Simulation summary

LAK with a full core hole on r2SCAN geometries gives an O atom (of a hydroxyl; neighbours Zn at 1.99 Å (which has 5 O), In at 2.21 Å (6 O), In at 2.45 Å (6 O); H at 0.967 Å; 0.97 Å from the defect) at interstitial H (charge +1; as a hydroxyl; nearest metals Zn at 2.5 Å, Ga at 2.5 Å, In at 2.6 Å, In at 2.8 Å and In at 2.9 Å) in a-InGaZnO (In:Ga:Zn = 3:1:2) (1 eV smearing, energy calibration from the experimental ZnO peak position) (remark: such values missed their lab check; a learned potential made the glass) an O K-edge onset energy (σ = 0.25 Mb) of 533.53 eV, a spectral centroid E_c of the oxygen K-edge absorption in the range 528 to 548 eV of 539.32 eV, a position of the 1st of 2 absorption peaks at the O K edge of 535.6 eV and an energy of the 2nd of 2 peaks in the O K-edge XANES of 538.7 eV. r2SCAN gives the asymmetric 35.4° grain boundary (1 -4 1)/(-11 -4 5) (Σ27) in L12 Al3Sc a V_xs/A of 0.44 Å, a closest Al-Al approach of 2.54 Å, a nearest-neighbour Al–Sc spacing (minimum) of 2.73 Å and a closest Sc-Sc approach of 3.22 Å. binary-encounter-Bethe (BEB) theory on Hartree-Fock orbitals with an ωB97M-V threshold gives gaseous Rh(NH3) (name: amminerhodium) (remark: not checked against measurements; Hartree-Fock's electronic state may differ from DFT's) a total electron-impact ionization cross section at the peak of 9.57 Å² and an energy of the electron-impact ionisation cross-section maximum of 67 eV. r2SCAN + spin-orbit coupling + Boltzmann transport with a constant relaxation time gives Y2Cu2In (P4/mbm, no. 127) (relaxed using the r2SCAN functional) (remark: the same calculation in r2SCAN missed its lab check on Hall coefficients for a constant mean free path) an ordinary low-field Hall coefficient R_H for B ∥ a at 295 K (negative for electrons) of 0.865 ×10⁻¹⁰ m³/C, a R_H (ordinary, B → 0, B ∥ c, T = 295 K, negative if electron-like) of 2.56 ×10⁻¹⁰ m³/C and an ordinary R_H at 295 K (low-field limit, directional average, negative if electron-like) of 1.43 ×10⁻¹⁰ m³/C. r2SCAN-D4//ωB97X-D3(BJ) gives the gas-phase ion-pair formation e⁻ + PMe2(OtBu) → PMe(OtBu)⁺ + CH3⁻ + e⁻ (remark: not checked against measurements) a minimum energy thermochemically required for the reaction at 0 K of 9.72 eV. r2SCAN+rVV10 gives one H2O molecule in amorphous hydrogenated carbon (a-C:H) containing 36 at.% hydrogen (C96H54 model) (at the bottleneck of one cell, ring of 24 C atoms, centered 1.65 Å from the nearest atom of the unperturbed glass, shortest H–C distance 1.77 Å) (remark: the glass is a bond-switching model; for the intact gas, which may also react with the glass) a hop distance over the barrier of 4.6 Å, a maximum host-atom displacement between the endpoints of the migration step of 0.2 Å, a migration energy E_m for that individual jump from its shallower side, computed with coarser settings of 0.84 eV and a diffusion barrier of that individual hop from its more stable site, with coarser settings of 1.18 eV. one-shot HSE06 on r2SCAN+rVV10 orbitals and geometries predicts that a free-standing (010) slab of antipolar orthorhombic (Pbca) Hf0.5Zr0.5O2 with 6 cation layers (indices for lattice parameters 10.0, 5.2 and 5.1 Å, cation planes alternately Hf and Zr, ε_biaxial = +3%, pristine surfaces) (remark: this method missed its lab check; it may have no barrier to the lower form; only metastable; the k-mesh can miss a band edge) has a depth of the bulk valence band maximum below the higher of the two surface vacuum levels of 9.40 eV and a bulk-based ionization potential (IP) of the surface with lower E_vac of 8.99 eV. r2SCAN+rVV10 gives the reaction O-HfCl3* + OH → O-HfCl2(OH)* + Cl (ligand's substitution by a radical; following O-H* + HfCl4 → O-HfCl3* + HCl; the grafted Hf is bonded to one O and one OH of the surface) on α-cristobalite SiO2(101) terminated by 4.9 non-geminal single silanol groups per nm² (cell cross-section 1.63 nm² parallel to the surface) (remark: an electron probably moves on adsorption; the surface has already gained unpaired spins) a ZPE contribution to the adsorption energy of the precursor state before reaction of 0.09 eV. HSE06 gives an O vacancy near the interface of nitrided SiO2 on the polar faces of 4H-SiC (5.4 Å into the amorphous SiO2 from interface 2, the C face, (000-1), of 4H-SiC against nitrided SiO2, at a site bonded to 2 Si, Fermi level at the VBM of 4H-SiC, against O2 molecules) (remark: one site in one model; a lower state of another sort isn't counted; not checked against measurements) a formation energy, charge state +1 of 5.35 eV. rev-vdW-DF2//r2SCAN+rVV10 predicts that the reaction OH* + HCOOH → O2CH* + H2O on OH-terminated amorphous HfO2 (6.7 OH nm⁻²) (cell footprint 1.19 nm²) (remark: not checked against measurements; one patch of a glass that a learned potential made) has a reaction energy from the separated reactants to the adsorbed products of -1.37 eV, a reaction energy between isolated reactants and isolated products of -0.34 eV and a gaseous product desorption energy of 1.02 eV. r2SCAN+rVV10 gives monolayer PtSe2 on monolayer HfS2 in antiparallel AbC AcB stacking (stacking listed bottom to top, anions in uppercase, layers strained to a common in-plane lattice constant) (remark: not checked against measurements) a valence-band maximum (VBM) aligned to the vacuum above the slab (at a fraction 0.16 of the Γ→M line) of -5.888 eV, a fraction of the VBM state localized on layer 1 from the bottom of 0.00 %, a fraction of the VBM state localized on layer 2 from the bottom of 100 %, a M-valley conduction band edge E_c relative to the vacuum level on the upper side of -5.109 eV, a fraction of the CBM probability density in layer 1 from the bottom of 99 % and a fraction of the CBM probability density in layer 2 from the bottom of 1 %. HSE06 + Boltzmann transport with a constant relaxation time gives LuPd2Ge (Pnma) (r2SCAN structure, axes c < b < a) (remark: the same calculation in r2SCAN missed its lab check on Hall coefficients for a constant mean free path) an ordinary low-field Hall coefficient R_H for B ∥ a at 295 K (negative for electrons) of -12.7 ×10⁻¹⁰ m³/C, an initial slope dρ_H/dB of the ordinary Hall resistivity for B ∥ b at 295 K (negative if electron-like) of -6.66 ×10⁻¹⁰ m³/C, a R_H (ordinary, B → 0, B ∥ c, T = 295 K, negative if electron-like) of -9.75 ×10⁻¹⁰ m³/C and an ordinary R_H at 295 K (low-field limit, directional average, negative if electron-like) of -9.71 ×10⁻¹⁰ m³/C. PBE0-D3(BJ) predicts that gaseous [Sc(tBu)3]2 (remark: a species has a lower, rearranged form) has a shortest Sc–C bond distance between the central atom and a ligand of 2.242 Å, a r_max(Sc–C), central atom to ligand of 2.416 Å, an intrinsic atomic orbital charge on the central Sc of 1.22 e, a Q_Bader of the central Sc of 1.84 e and a distance between the two central atoms of 3.178 Å. r2SCAN+rVV10 predicts that polar orthorhombic (Pca21) HfO2 with Mg on 3.12% of the cation sites and compensating vacancies on 1.56% of the O sites ((111) film at -2% biaxial strain, one quasi-random Hf31MgO63 cell, single domain, axis 1 the long one and 3 along the polarization as counted from fluorite) (remark: not checked against measurements) has a stiffness tensor element c11 of 440 GPa, a stiffness tensor element c22 of 421 GPa, a stiffness tensor element c33 of 408 GPa, a stiffness tensor element c23 of 143 GPa, a stiffness tensor element c13 of 140 GPa and a stiffness tensor element c12 of 180 GPa. LDA gives RbTaO3 perovskite (stress-free, space group Pm-3m, pseudocubic axes a ≤ b ≤ c) (remark: not checked against measurements; functionals disagree on whether it's polar; the soft mode is very sensitive to the pseudopotentials) an ionic polarization calculated from formal charges of 0.0 μC cm⁻². PBE0-D3(BJ)/SMD//B3LYP-D4 gives Si–N bond cleavage in the silicon nitride cluster model Si(NHSiH3)2F-NHSiH3 by HF with acetic acid in aqueous solution (1 M pre-complexed etchant, +3 explicit H2O, associative route) (remark: this method missed its lab check; the change with temperature is unreliable; ωB97M-V's Si-N barriers are far below those from measured etch rates) a decadic logarithm of the Eyring–Polanyi rate per bond in s⁻¹ at 80 °C with the pre-formed etchant complex at 1 mol dm⁻³ of 4.1. r2SCAN+rVV10 on rescaled rev-vdW-DF2 geometries predicts that substitutional Mo at a site 2.1 Å below the Ru(0001) surface (remark: the same calculation in rev-vdW-DF2 missed its lab check on pure metals) has a formation energy of substitutional Mo on the Ru site (referenced to the elemental solids) of -0.62 eV and a segregation energy relative to the equivalent site 4.2 Å below the surface (negative if this site is favored) of -0.42 eV. r2SCAN+rVV10//rev-vdW-DF2 predicts that bond scission in Ta(CH3)(NH2)Cl2* to give Ta(NH2)Cl2* and CH3* on the N-terminated ε-TaN(10-11) slab (remark: this method puts whole depositions too far uphill) has a reaction energy with each species adsorbed separately of -0.43 eV. r2SCAN gives a Zn atom (bonded to 4 O; 3.25 Å from the defect) at interstitial H (charge +1; as a hydroxyl; nearest metals Zn at 2.3 Å, In at 2.6 Å, Ga at 2.6 Å, Zn at 2.7 Å and In at 3.0 Å) in a-InGaZnO4 obtained at a quenching rate of 270 K ps⁻¹ (remark: not checked against measurements; a learned potential made the glass; without the cell's charged background, about 0.2 eV higher per unit of positive charge; with the core hole its sign may differ) an initial-state chemical shift of the Zn 1s binding energy from its mean in the defect-free film of 0.16 eV and an initial-state chemical shift of the Zn 1s XPS binding energy from the same atom's defect-free value of -0.17 eV. r2SCAN predicts that an O atom (bonded to 1 In and 4 Zn; to 4 Zn without the defect; 2.51 Å from the defect) at interstitial H (charge -1; as H on metal; nearest metals Zn at 1.6 Å, Zn at 1.9 Å, Zn at 2.4 Å, Zn at 2.4 Å and Zn at 2.9 Å) in amorphous In-Zn oxide (In:Zn = 1:5) (remark: such values missed their lab check; a learned potential made the glass; usually not the lowest form at this charge) has a ¹⁷O quadrupolar coupling constant C_Q of 0.75 MHz and an electric field gradient asymmetry parameter of 0.69. HSE06 (partly with r2SCAN force constants) + T-matrix and Boltzmann transport gives B on N's site in wurtzite AlN (P63mc) (charge +4, B relaxed off the site, like an interstitial beside a vacancy, no free-carrier scattering, 1e20 defects/cm³) (remark: the same calculation in r2SCAN missed its lab check on dopants that give free carriers; the defect's scattering is probably a little low) an average phonon-defect relaxation rate 1/τ at 2 THz, force-constant change only of 1.4 ns⁻¹, an average phonon-defect relaxation rate 1/τ at 3 THz, force-constant change only of 8.0 ns⁻¹, an average phonon-defect relaxation rate 1/τ at 4 THz, force-constant change only of 48 ns⁻¹, an average phonon-defect relaxation rate 1/τ at 6 THz, force-constant change only of 230 ns⁻¹, an average phonon-defect relaxation rate 1/τ at 8 THz, force-constant change only of 270 ns⁻¹ and an average phonon-defect relaxation rate 1/τ at 12 THz, force-constant change only of 270 ns⁻¹. rev-vdW-DF2 with spin-orbit coupling gives a stack of two identically oriented PtSe2 monolayers in the AbC BcA arrangement (stacking sequence read from the bottom up, capital letters denote anions) (remark: not checked against measurements) a valence band edge vs. the vacuum level above the top surface (at 0.24 of the way along Γ→K) of -5.380 eV, a fraction of the VBM state localized on layer 1 from the bottom of 50 %, a fraction of the VBM state localized on layer 2 from the bottom of 50 %, a conduction-band minimum E_CBM at fractional position 0.50 along Γ→M, with the vacuum level above set to zero of -4.743 eV, a fraction of the CBM probability density in layer 1 from the bottom of 50 % and a fraction of the CBM probability density in layer 2 from the bottom of 50 %. LDA predicts that polar orthorhombic (Pca21) HfO2 with Sr on 3.12% of the cation sites and compensating vacancies on 1.56% of the O sites ((111) film at +2% biaxial strain, one quasi-random Hf31SrO63 cell, uniform polarization reversal with oxygen crossing the cation planes, through Pbcm) (remark: not checked against measurements) has a barrier height for polarization switching of 166.2 meV per formula unit, an energy offset of the reversed-polarization state from the starting state, without dopant migration of -0.3 meV per formula unit and a ferroelectric polarization P_s along c, half of the total reversal 2P_s of 68.5 μC cm⁻². HSE06 on r2SCAN+rVV10 geometries gives the SnS-type GeSe monolayer (+2% uniaxial zigzag strain, no in-plane Poisson relaxation, optimization started from the polar phase) (remark: not checked against measurements) a valence band maximum relative to the vacuum above (at 0.78 of the way from Γ to X) of -5.223 eV and a CBM energy at 0.76 of the distance from Γ to Y, referenced to the top-surface vacuum level of -3.156 eV.